First-principles data

* CH2C(C)CHC(ads) → CH2CCHC(ads) + C(ads) on Ru(0001): harmonic transition-state theory on r2SCAN+rVV10//rev-vdW-DF2 (remark: the same calculation in rev-vdW-DF2 missed its lab check on barriers) log10 k_fwd (s⁻¹) at 200 °C -2.5, log10 k_fwd (s⁻¹) at 300 °C 0.3, log10 k_fwd (s⁻¹) at 400 °C 2.3, log10 of the backward rate constant in site⁻¹ s⁻¹ at 300 °C and unit coverages 0.1
* the reaction MoOCl4* + B* → MoOCl3* + BCl* on Mo(321): harmonic transition-state theory on RPBE//rev-vdW-DF2 (remark: a much lower path may exist; only an estimate, as no saddle converged; further bonds break past the saddle) log10 of the forward rate constant in s⁻¹ at 200 °C, per site at unit coverages -5.8, log10 of the forward rate constant in s⁻¹ at 300 °C, per site at unit coverages -2.6, log10 of the forward rate constant in s⁻¹ at 400 °C, per site at unit coverages -0.3, log10 of the backward rate constant in site⁻¹ s⁻¹ at 300 °C and unit coverages -11.2